Simulation summary

an isolated pair of neutral Mo and Ba atoms, lowest electronic state found, spin-unrestricted; scalar-relativistic r²SCAN; 2M_S at R = 0.8 Å 0.00; 2M_S at R = 0.9 Å 0.00; 2M_S at R = 1 Å 0.00; 2M_S at R = 1.1 Å 0.00; 2M_S at R = 1.2 Å 2; 2M_S at R = 1.3 Å 2
amorphous InGaZnO4 of low density (5.53 g/cm³), O atom (bonded to 1 In and 3 Zn; 3.81 Å from the defect) at an O vacancy (charge +2; the missing O was bonded to 1 In, 1 Ga and 2 Zn; nearest metals Ga at 2.4 Å, In at 2.5 Å, Zn at 2.5 Å, Zn at 2.8 Å and Ga at 3.2 Å); HSE06 on r²SCAN geometries (remark: such values missed their lab check; a learned potential made the glass); ¹⁷O quadrupolar coupling constant C_Q 2.86 MHz